gray Se, substitutional Sb impurity, 1 out of 27 by PBE (remark: doubtful: the k-mesh, or the interpolation on it, may be too coarse) -> lattice constant c 5.100 Å, change in volume per atom -3.001 %
(001) monoclinic rhodium silicide RhSi surface (P2_1/c), d_slab = 10.2 Å by PBEsol -> density of states within about 0.2 eV of the Fermi level 0.326 states/eV per atom
(11-20) rhombohedral InGaAsBi surface (R3m), d_slab = 6.6 Å by r2SCAN -> surface energy 0.49 J/m²
(11-20) 2H delafossite CuAlO2 surface, d_slab = 4.3 Å by optB88-vdW -> calculated smallest direct gap 1.450 eV
Ga2SeS (P3m1), sheet, 3 layers by HSE06@PBE -> calculated band gap 2.22 eV
cubic Mo6PtAl intermetallic (Pm-3) by r2SCAN -> density of states within about 0.4 eV of the Fermi level 0.636 states/eV per atom
CdTiBrCl5, 2D sheet by PBEsol -> electron affinity 5.67 eV
PbSnS2 (Pmm2) by r2SCAN -> volume 26.1 Å³ per atom